We ran PBE on a Cu-for-Pd substitution in LiPdGa2 in Fm-3m (1 out of 8) (remark: doubtful: the k-mesh, or the interpolation on it, may be too coarse) and found that its electronic density of states near the Fermi level (within about 0.4 eV) is 0.244 states/eV per atom. When the (001) surface of Fe3Co2 in I4/mmm (14.1 Å film) is calculated with PBEsol, the electronic density of states near the Fermi level (within about 0.2 eV) is 0.916 states/eV per atom, the spin polarization around the Fermi energy is -65.13 % and the largest on-site spin moment is 2.907 μB. We ran PBE on hexagonal gadolinium chloride(0001) (thickness t = 6.1 Å) and found that its mean nearest-neighbour distance is 2.724 angstrom, its separation of the film's two opposite outermost atomic planes is 4.590 angstrom and its shortest nearest-neighbor distance is 2.664 angstrom. When a neutral vacancy on the Ru sublattice in RuNiSi2 in P21 (pure-element reservoirs, 32-atom supercell) is calculated with r2SCAN+rVV10 (remark: doubtful: it includes the strain energy of another functional's geometry), the energy of formation is 2.35 eV. We ran LDA on CaCu5-type SrCu5 in P6/mmm and found that its calculated bandgap energy is 0.00 eV. We ran PBE on TiGeSi(1 1 0) in F222 (thickness t = 4.3 Å) and found that its mean nearest-neighbour distance is 2.518 angstrom, its separation of the film's two opposite outermost atomic planes is 3.300 angstrom and its shortest nearest-neighbor distance is 2.502 angstrom. When α-cesium chloride(1 1 0) in Pm-3m (thickness t = 8.6 Å) is calculated with HSE06@PBE, the calculated minimum direct band gap is 5.562 eV. When bulk CsCl (CsCl type, Pm-3m) is measured, the band gap is 8.3 eV (mostly low-temperature values). We ran r2SCAN+rVV10 on Sb8Te4SeS7 in Pm and found that its CBM effective mass is 0.28 m₀. We ran MACE-MPA-0 (machine-learned potential) on a P-for-Te substitution (site 1 of 4) in SnGe4SeTe4 in Cm (1 out of 12) and found that its substitution energy E_sub is 0.74 eV. When ordered Sr0.25Ca0.75 in Pm-3m is calculated with PBE, the K_0 is 15 GPa. We ran PET-OMat-S (machine-learned potential) on VSnO4 in Cmmm and found that its volume per atom is 11.5 Å³/atom. We ran PBEsol on the (010) surface of In3AlGaAs5 in Cm (4.2 Å film) and found that its ionisation energy is 5.23 eV.